GaN channel strained by +0% with In in its plane 4, covered by nine aluminum nitride planes and then TiN | LDA (remark: planes in order from the GaN) | sheet density 19.3 10¹²/cm² | mean barrier height ⟨ΦB⟩ 2.00 eV | minimum nitride-plane buckling Δz_min 0.55 Å | depth of the 2DEG in the channel 7.50 Å | subband spacing 1.01 eV
Hf/AlN/GaN heterostructure with a 12-monolayer barrier and In in plane 3 of the channel under −2.4% strain | LDA (remark: planes in order from the GaN) | sheet density 37.9 10¹²/cm² | mean barrier height ⟨ΦB⟩ 1.71 eV | minimum nitride-plane buckling Δz_min 0.58 Å | depth of the 2DEG in the channel 5.54 Å | subband spacing 1.25 eV
NbN-gated GaN with an 8-monolayer nitride barrier (layer sequence 7×Al, 1×Ga) and In in channel monolayer 3 at strain ε = −2.4% | PBE (remark: planes in order from the GaN) | sheet density 21.3 10¹²/cm² | minimum nitride-plane buckling Δz_min 0.61 Å | depth of the 2DEG in the channel 5.97 Å | subband spacing 1.17 eV
(AlN)_7(GaN)_3 stack between GaN and Zr (ε = −2.4%, In in channel layer 3) | LDA (remark: planes in order from the GaN) | sheet density 17.5 10¹²/cm² | mean barrier height ⟨ΦB⟩ 1.84 eV | minimum nitride-plane buckling Δz_min 0.59 Å | depth of the 2DEG in the channel 5.64 Å | subband spacing 1.21 eV
NbC on nitride planes Al·Al·Al·Al·Al·Al·Al·Al·Al·Al·Al·Al·Al on GaN at −2.2% strain, In in channel plane 2 | LDA (remark: planes in order from the GaN) | sheet density 23.6 10¹²/cm² | mean barrier height ⟨ΦB⟩ 2.27 eV | minimum nitride-plane buckling Δz_min 0.58 Å | depth of the 2DEG in the channel 3.46 Å | subband spacing 1.08 eV